Compound  Symmetry  System  Theory  Remark  Result
tetragonal barium metatitanate  No. 99  substitutional P impurity at the Ti site, with the pure elements as reservoirs  rev-vdW-DF2 with HSE06 band edges  the perfect host is probably unstable at 0 K; not checked against measurements  ΔH<sub>f</sub> (E<sub>F</sub> = E<sub>VBM</sub> + E<sub>g</sub>/2) 3.13 eV; preferred defect charge q with the electron chemical potential at mid-gap 1 e
rutile tin(IV) oxide  -  Cl interstitial, with the pure elements as reservoirs  HSE06 hybrid DFT  a lower state may be missing; not checked against measurements  ΔH<sub>f</sub> (E<sub>F</sub> = E<sub>VBM</sub> + E<sub>g</sub>/2) 5.07 eV; preferred defect charge q with the electron chemical potential at mid-gap 1 e; defect formation energy of the +3 charge state for E<sub>F</sub> at the valence band edge 1.89 eV; defect formation energy of the +1 charge state for E<sub>F</sub> at the valence band edge 3.64 eV; defect formation energy of the -1 charge state for E<sub>F</sub> at the valence band edge 8.63 eV
GeSi<sub>3</sub>  No. 115  substitutional Be impurity at the Ge site, an ordered alloy, with the pure elements as reservoirs  rev-vdW-DF2 with HSE06 band edges  not checked against measurements  ΔH<sub>f</sub> (E<sub>F</sub> = E<sub>VBM</sub> + E<sub>g</sub>/2) 1.45 eV; preferred defect charge q with the electron chemical potential at mid-gap -2 e
aluminium nitride (AlN)  -  substitutional O impurity at the N site, with the pure elements as reservoirs  HSE06 hybrid DFT  not checked against measurements  ΔH<sub>f</sub> (E<sub>F</sub> = E<sub>VBM</sub> + E<sub>g</sub>/2) -2.11 eV; preferred defect charge q with the electron chemical potential at mid-gap 1 e; defect formation energy of the +1 charge state for E<sub>F</sub> at the valence band edge -4.91 eV
sinoite (disilicon dinitride oxide)  -  substitutional F impurity at the O site, with the pure elements as reservoirs  rev-vdW-DF2 with HSE06 band edges  not checked against measurements  ΔH<sub>f</sub> (E<sub>F</sub> = E<sub>VBM</sub> + E<sub>g</sub>/2) 1.92 eV; preferred defect charge q with the electron chemical potential at mid-gap 1 e
3C-carborundum  -  Ar interstitial, with the pure elements as reservoirs  r2SCAN with HSE06 band edges  a lower state may be missing; not checked against measurements  ΔH<sub>f</sub> (E<sub>F</sub> = E<sub>VBM</sub> + E<sub>g</sub>/2) 13.83 eV; preferred defect charge q with the electron chemical potential at mid-gap 2 e
α-quartz germanium(IV) oxide  -  substitutional Ga impurity at the Ge site, with the pure elements as reservoirs  r2SCAN with HSE06 band edges  not checked against measurements  ΔH<sub>f</sub> (E<sub>F</sub> = E<sub>VBM</sub> + E<sub>g</sub>/2) 1.17 eV; preferred defect charge q with the electron chemical potential at mid-gap -1 e
alpha-Ga2O3  R-3c  Y on Ga's site, with the pure elements as reservoirs  HSE06 hybrid DFT  a hybrid suits this metal reservoir poorly; not checked against measurements  ΔH<sub>f</sub> (E<sub>F</sub> = E<sub>VBM</sub> + E<sub>g</sub>/2) -3.18 eV; preferred defect charge q with the electron chemical potential at mid-gap 0.00 e; defect formation energy of the +2 charge state for E<sub>F</sub> at the valence band edge -3.99 eV; defect formation energy of the 0 charge state for E<sub>F</sub> at the valence band edge -3.18 eV
AlIn<sub>3</sub>As<sub>4</sub>  No. 215  Zn interstitial, an ordered alloy, with the pure elements as reservoirs  rev-vdW-DF2 with HSE06 band edges  a lower state may be missing; not checked against measurements  ΔH<sub>f</sub> (E<sub>F</sub> = E<sub>VBM</sub> + E<sub>g</sub>/2) 1.08 eV; preferred defect charge q with the electron chemical potential at mid-gap 2 e
paratellurite (tellurium(IV) oxide)  -  substitutional Mo impurity at the Te site, with the pure elements as reservoirs  rev-vdW-DF2 with HSE06 band edges  not checked against measurements  ΔH<sub>f</sub> (E<sub>F</sub> = E<sub>VBM</sub> + E<sub>g</sub>/2) -1.74 eV; preferred defect charge q with the electron chemical potential at mid-gap 2 e
2H-tungsten(IV) selenide  -  substitutional N impurity at the Se site, with the pure elements as reservoirs  HSE06 hybrid DFT  not checked against measurements  ΔH<sub>f</sub> (E<sub>F</sub> = E<sub>VBM</sub> + E<sub>g</sub>/2) 1.22 eV; preferred defect charge q with the electron chemical potential at mid-gap -1 e; defect formation energy of the 0 charge state for E<sub>F</sub> at the valence band edge 1.51 eV; defect formation energy of the -1 charge state for E<sub>F</sub> at the valence band edge 1.97 eV
2H-tungsten(IV) sulfide  -  Na interstitial, with the pure elements as reservoirs  rev-vdW-DF2 with HSE06 band edges  a lower state may be missing; not checked against measurements  ΔH<sub>f</sub> (E<sub>F</sub> = E<sub>VBM</sub> + E<sub>g</sub>/2) 0.05 eV; preferred defect charge q with the electron chemical potential at mid-gap 1 e
anosovite-type tritantalum pentanitride  -  substitutional Al impurity at the Ta site, on the 8f site with 6 N neighbours at a mean 2.09 Å, with the pure elements as reservoirs  HSE06 hybrid DFT  a hybrid suits this metal reservoir poorly; not checked against measurements  ΔH<sub>f</sub> (E<sub>F</sub> = E<sub>VBM</sub> + E<sub>g</sub>/2) 2.91 eV; preferred defect charge q with the electron chemical potential at mid-gap 2 e; defect formation energy of the +2 charge state for E<sub>F</sub> at the valence band edge 0.64 eV; defect formation energy of the -2 charge state for E<sub>F</sub> at the valence band edge 5.19 eV
B-Nb2O5  C2/c  Ti on Nb's site, with the pure elements as reservoirs  rev-vdW-DF2 with HSE06 band edges  not checked against measurements  ΔH<sub>f</sub> (E<sub>F</sub> = E<sub>VBM</sub> + E<sub>g</sub>/2) 0.41 eV; preferred defect charge q with the electron chemical potential at mid-gap -1 e
α-trisilicon tetranitride  -  substitutional Ir impurity at the Si site, on the 6c site with 4 N neighbours at a mean 1.74 Å, with the pure elements as reservoirs  r2SCAN with HSE06 band edges  not checked against measurements  ΔH<sub>f</sub> (E<sub>F</sub> = E<sub>VBM</sub> + E<sub>g</sub>/2) 7.37 eV; preferred defect charge q with the electron chemical potential at mid-gap 0.00 e
elemental silicon (Si)  -  substitutional C, with the pure elements as reservoirs  rev-vdW-DF2 with HSE06 band edges  not checked against measurements  ΔH<sub>f</sub> (E<sub>F</sub> = E<sub>VBM</sub> + E<sub>g</sub>/2) 1.34 eV; preferred defect charge q with the electron chemical potential at mid-gap 0.00 e
zinc-blende InP  F-43m  Fe on In's site, with the pure elements as reservoirs  HSE06 hybrid DFT  a hybrid suits this metal reservoir poorly; not checked against measurements  ΔH<sub>f</sub> (E<sub>F</sub> = E<sub>VBM</sub> + E<sub>g</sub>/2) 0.81 eV; preferred defect charge q with the electron chemical potential at mid-gap -1 e; defect formation energy of the 0 charge state for E<sub>F</sub> at the valence band edge 0.94 eV; defect formation energy of the -1 charge state for E<sub>F</sub> at the valence band edge 1.51 eV
cubic strontium titanium trioxide  -  substitutional Ru impurity at the Sr site, with the pure elements as reservoirs  r2SCAN with HSE06 band edges  not checked against measurements  ΔH<sub>f</sub> (E<sub>F</sub> = E<sub>VBM</sub> + E<sub>g</sub>/2) 6.83 eV; preferred defect charge q with the electron chemical potential at mid-gap 2 e
α-diarsenic tritelluride  -  substitutional Si impurity at the Te site, on the 4i site with 3 As neighbours at a mean 2.82 Å, with the pure elements as reservoirs  rev-vdW-DF2 with HSE06 band edges  a lower state may be missing; not checked against measurements  ΔH<sub>f</sub> (E<sub>F</sub> = E<sub>VBM</sub> + E<sub>g</sub>/2) 1.25 eV; preferred defect charge q with the electron chemical potential at mid-gap -2 e
diamond (carbon)  -  Ar interstitial, with the pure elements as reservoirs  HSE06 hybrid DFT  a lower state may be missing; not checked against measurements  ΔH<sub>f</sub> (E<sub>F</sub> = E<sub>VBM</sub> + E<sub>g</sub>/2) 27.53 eV; preferred defect charge q with the electron chemical potential at mid-gap 0.00 e; defect formation energy of the +2 charge state for E<sub>F</sub> at the valence band edge 25.27 eV; defect formation energy of the +1 charge state for E<sub>F</sub> at the valence band edge 26.16 eV; defect formation energy of the 0 charge state for E<sub>F</sub> at the valence band edge 27.53 eV
GeAsSe  No. 52  substitutional F impurity at the Se site, with the pure elements as reservoirs  HSE06 hybrid DFT  not checked against measurements  ΔH<sub>f</sub> (E<sub>F</sub> = E<sub>VBM</sub> + E<sub>g</sub>/2) -1.41 eV; preferred defect charge q with the electron chemical potential at mid-gap 1 e; defect formation energy of the +1 charge state for E<sub>F</sub> at the valence band edge -2.57 eV; defect formation energy of the 0 charge state for E<sub>F</sub> at the valence band edge -1.32 eV; defect formation energy of the -1 charge state for E<sub>F</sub> at the valence band edge 0.04 eV
tetragonal hafnium(IV) oxide  -  substitutional Sn impurity at the Hf site, with the pure elements as reservoirs  r2SCAN with HSE06 band edges  not checked against measurements  ΔH<sub>f</sub> (E<sub>F</sub> = E<sub>VBM</sub> + E<sub>g</sub>/2) 6.19 eV; preferred defect charge q with the electron chemical potential at mid-gap 0.00 e
LiNbO3-type lithium metatantalate  -  substitutional Ti impurity at the Ta site, with the pure elements as reservoirs  rev-vdW-DF2 with HSE06 band edges  not checked against measurements  ΔH<sub>f</sub> (E<sub>F</sub> = E<sub>VBM</sub> + E<sub>g</sub>/2) 0.74 eV; preferred defect charge q with the electron chemical potential at mid-gap -1 e
hafnium zirconate (HfZrO<sub>4</sub>)  No. 65  substitutional C impurity at the Hf site, with the pure elements as reservoirs  rev-vdW-DF2 with HSE06 band edges  not checked against measurements  ΔH<sub>f</sub> (E<sub>F</sub> = E<sub>VBM</sub> + E<sub>g</sub>/2) 9.29 eV; preferred defect charge q with the electron chemical potential at mid-gap 0.00 e
indium monoantimonide (InSb)  -  substitutional Sn impurity at the Sb site, with the pure elements as reservoirs  r2SCAN+rVV10 with HSE06 band edges  an unsure finite-size correction; not checked against measurements  ΔH<sub>f</sub> (E<sub>F</sub> = E<sub>VBM</sub> + E<sub>g</sub>/2) 0.94 eV; preferred defect charge q with the electron chemical potential at mid-gap -1 e
3R-MoS2  R3m  B on S's site, on the 3a site with 3 Mo neighbours at a mean 2.40 Å, with the pure elements as reservoirs  r2SCAN+rVV10 with HSE06 band edges  not checked against measurements  ΔH<sub>f</sub> (E<sub>F</sub> = E<sub>VBM</sub> + E<sub>g</sub>/2) 3.49 eV; preferred defect charge q with the electron chemical potential at mid-gap -1 e
zinc blende GeSi  No. 216  substitutional Sb impurity at the Ge site, with the pure elements as reservoirs  HSE06 hybrid DFT  not checked against measurements  ΔH<sub>f</sub> (E<sub>F</sub> = E<sub>VBM</sub> + E<sub>g</sub>/2) 0.78 eV; preferred defect charge q with the electron chemical potential at mid-gap 1 e; defect formation energy of the +1 charge state for E<sub>F</sub> at the valence band edge 0.23 eV
monoclinic zirconium(IV) oxide  -  substitutional Gd impurity at the Zr site, with the pure elements as reservoirs  rev-vdW-DF2 with HSE06 band edges  the guest's 4f shell is frozen; not checked against measurements  ΔH<sub>f</sub> (E<sub>F</sub> = E<sub>VBM</sub> + E<sub>g</sub>/2) 1.20 eV; preferred defect charge q with the electron chemical potential at mid-gap -1 e
zinc telluride (ZnTe)  -  substitutional Sb impurity at the Te site, with the pure elements as reservoirs  r2SCAN+rVV10 with HSE06 band edges  not checked against measurements  ΔH<sub>f</sub> (E<sub>F</sub> = E<sub>VBM</sub> + E<sub>g</sub>/2) 1.10 eV; preferred defect charge q with the electron chemical potential at mid-gap -1 e
zinc blende aluminum monophosphide  -  substitutional B impurity at the P site, with the pure elements as reservoirs  r2SCAN with HSE06 band edges  not checked against measurements  ΔH<sub>f</sub> (E<sub>F</sub> = E<sub>VBM</sub> + E<sub>g</sub>/2) 4.04 eV; preferred defect charge q with the electron chemical potential at mid-gap -1 e
zinc monoselenide (ZnSe)  -  substitutional Cl impurity at the Se site, with the pure elements as reservoirs  HSE06 hybrid DFT  not checked against measurements  ΔH<sub>f</sub> (E<sub>F</sub> = E<sub>VBM</sub> + E<sub>g</sub>/2) -0.04 eV; preferred defect charge q with the electron chemical potential at mid-gap 1 e; defect formation energy of the +1 charge state for E<sub>F</sub> at the valence band edge -1.25 eV
c-boron monophosphide  -  As interstitial, with the pure elements as reservoirs  HSE06 hybrid DFT  a lower state may be missing; not converged with the cell's size; not checked against measurements  ΔH<sub>f</sub> (E<sub>F</sub> = E<sub>VBM</sub> + E<sub>g</sub>/2) 9.30 eV; preferred defect charge q with the electron chemical potential at mid-gap 0.00 e; defect formation energy of the +1 charge state for E<sub>F</sub> at the valence band edge 8.65 eV; defect formation energy of the 0 charge state for E<sub>F</sub> at the valence band edge 9.30 eV; defect formation energy of the -1 charge state for E<sub>F</sub> at the valence band edge 10.47 eV